First-principles data

1. ordered W2.5Mo0.5Ni (No. 115): LDA density of states within about 0.2 eV of the Fermi level 1.064 states/eV per atom
2. NbHfSr2S6 (No. 123): MN15-L density of states within about 0.2 eV of the Fermi level 0.224 states/eV per atom
3. SnNiCu2 (No. 160), at 2.5 GPa: PBEsol density of states within about 0.2 eV of the Fermi level 0.408 states/eV per atom
4. In2AuAg2Co (No. 156): LDA density of states within about 0.2 eV of the Fermi level 0.745 states/eV per atom, spin polarisation near the Fermi level -59.66 %, largest spin moment on one atom 1.152 μB
5. PtRhScLi (No. 216): PBEsol density of states within about 0.2 eV of the Fermi level 0.325 states/eV per atom, mean Fermi velocity 7.746 10⁵ m/s, shear modulus (Hill average) 45.35 GPa, Young's modulus (Hill average) 122.3 GPa, elastic constant C11 174.3 GPa, elastic constant C12 115.5 GPa
6. TaScS4 (No. 10), ε_biax = +2.4% in the (100) plane: LDA density of states within about 0.2 eV of the Fermi level 0.111 states/eV per atom, energy relative to the unstrained cell 11.28 meV/atom, mean in-plane stress, positive in tension 3.799 GPa
7. ScRh2Ga (Cmcm): PBEsol density of states within about 0.2 eV of the Fermi level 0.578 states/eV per atom, shear modulus (Hill average) 53.11 GPa, Young's modulus (Hill average) 143.9 GPa, Poisson's ratio (Hill average) 0.355, longitudinal speed of sound in a polycrystal 5.192 km/s, transverse speed of sound in a polycrystal 2.465 km/s
8. La2Au2CuPt3 (Cm), +1.2% biaxial strain in the (001) plane: PBEsol (remark: doubtful) density of states within about 0.2 eV of the Fermi level 0.359 states/eV per atom